- BaSrRhO3 (C2/m), (100) surface, 6.5 Å film: DFT-r2SCAN near-Fermi-level density of states (DOS, window half-width ≈ 0.2 eV) 0.384 states/eV per atom
- Al1 Ba1 Ga1 (P-6m2), (11-20)-oriented surface, d_slab = 13.3 Å: r²SCAN+D3(BJ)-ATM near-Fermi-level density of states (DOS, window half-width ≈ 0.2 eV) 0.678 states/eV per atom
- Mn1 Ta1 (Pm-3m), (110)-oriented surface, d_slab = 6.4 Å: optPBE-vdW near-Fermi-level density of states (DOS, window half-width ≈ 0.2 eV) 1.025 states/eV per atom, DOS spin polarization near EF -37.25 %, maximum local spin moment 1.403 μB
- Mn1 Nb2 Si2 (P4/mbm), (100)-oriented surface, d_slab = 6.3 Å: DFT-HSE06 (remark: not the ground state) near-Fermi-level density of states (DOS, window half-width ≈ 0.2 eV) 0.429 states/eV per atom, DOS spin polarization near EF -29.79 %, maximum local spin moment 4.108 μB
- Ti3Ir (Fm-3m), (110) surface, 4.4 Å film: DFT-HSE06 near-Fermi-level density of states (DOS, window half-width ≈ 0.2 eV) 0.903 states/eV per atom
- Ga1 Mn1 Ni3, (110) thin film, about 8 Å thick, orientation given in the ordered crystal's axes, with palladium in place of the outermost nickel: DFT-HSE06 near-Fermi-level density of states (DOS, window half-width ≈ 0.2 eV) 0.283 states/eV per atom, DOS spin polarization near EF -7.07 %, maximum local spin moment 4.130 μB
- Sr2MgZn, (110) film, about 8 Å thick: DFT-r2SCAN (remark: doubtful) near-Fermi-level density of states (DOS, window half-width ≈ 0.2 eV) 1.044 states/eV per atom
- VCuAl (P4/nmm), (100) surface, 7.6 Å film: DFT-PBEsol near-Fermi-level density of states (DOS, window half-width ≈ 0.2 eV) 0.659 states/eV per atom
- Cu1 Sc1 Se2 Sn1 Te1 (Cmcm), (010)-oriented surface, d_slab = 13.4 Å: DFT-PBEsol near-Fermi-level density of states (DOS, window half-width ≈ 0.2 eV) 0.104 states/eV per atom
- MgCo4Ge6 (I-42m), (100) surface, 9.1 Å film: DFT-PBEsol near-Fermi-level density of states (DOS, window half-width ≈ 0.2 eV) 0.609 states/eV per atom, DOS spin polarization near EF -28.92 %, maximum local spin moment 0.741 μB
- La1 Pd2 Sb2 Zr1 (P-3m1), (10-10)-oriented surface, d_slab = 7.9 Å: DFT-HSE06 near-Fermi-level density of states (DOS, window half-width ≈ 0.2 eV) 0.439 states/eV per atom
- Ni1 Sc1 Sn1 (Pnma), (100)-oriented surface, d_slab = 9.9 Å: GAM near-Fermi-level density of states (DOS, window half-width ≈ 0.2 eV) 0.739 states/eV per atom
- Ca1 Pt3 Si1 (I4mm): N12 near-Fermi-level density of states (DOS, window half-width ≈ 0.2 eV) 0.285 states/eV per atom
- Cu1 Pd2 Ta1 (I4/mmm): DFT-r2SCAN near-Fermi-level density of states (DOS, window half-width ≈ 0.2 eV) 0.490 states/eV per atom, average band velocity magnitude at EF 2.735 10⁵ m/s
- Co1 Ir1 La6 (R-3), (10-10)-oriented surface, d_slab = 5.9 Å: DFT-HSE06 near-Fermi-level density of states (DOS, window half-width ≈ 0.2 eV) 0.829 states/eV per atom
- Sn1 V1 (I4/mmm): DFT (LDA) near-Fermi-level density of states (DOS, window half-width ≈ 0.2 eV) 0.804 states/eV per atom, average band velocity magnitude at EF 2.905 10⁵ m/s
- Co4 Ni1 (I4/m): DFT-r2SCAN near-Fermi-level density of states (DOS, window half-width ≈ 0.2 eV) 0.906 states/eV per atom, DOS spin polarization near EF -71.68 %, maximum local spin moment 1.860 μB
- Au1 Pt1 Ti1 (P4/nmm): DFT-PBEsol near-Fermi-level density of states (DOS, window half-width ≈ 0.2 eV) 0.426 states/eV per atom, arithmetic mean of the Voigt and Reuss shear moduli 51.82 GPa, aggregate Young's modulus Y (VRH) 143.1 GPa, elastic stiffness coefficient c11 226.7 GPa, elastic stiffness coefficient c12 213.2 GPa, elastic stiffness coefficient c13 148.4 GPa
- MnZrS3 (P21/m), (100) surface, 13.9 Å film: DFT (LDA) near-Fermi-level density of states (DOS, window half-width ≈ 0.2 eV) 0.424 states/eV per atom, DOS spin polarization near EF 17.66 %, maximum local spin moment 4.241 μB
- Ba1 Ga2 Pt2, (100) thin film, ≈9 Å thick, Ga → Sn substitution at the outermost Ga sites: DFT-PBEsol near-Fermi-level density of states (DOS, window half-width ≈ 0.2 eV) 0.589 states/eV per atom
- ScPtAgIn, (110) film, about 12 Å thick, with Li for the outermost Ag: DFT-PBEsol near-Fermi-level density of states (DOS, window half-width ≈ 0.2 eV) 0.557 states/eV per atom
- Cu2 Y3 Zn4, (001) thin film, about 8 Å thick, orientation given in the ordered crystal's axes, with lutetium in place of the outermost yttrium: DFT (LDA) near-Fermi-level density of states (DOS, window half-width ≈ 0.2 eV) 0.899 states/eV per atom
- Al3 Cu1 La3 Pd2 (P-62m), (10-10)-oriented surface, d_slab = 18.8 Å: SOGGA near-Fermi-level density of states (DOS, window half-width ≈ 0.2 eV) 0.688 states/eV per atom
- ordered In0.6Ga0.4Te0.6Se0.4 (I4/mmm), (100)-oriented surface, d_slab = 6.2 Å: DFT-r2SCAN near-Fermi-level density of states (DOS, window half-width ≈ 0.2 eV) 0.346 states/eV per atom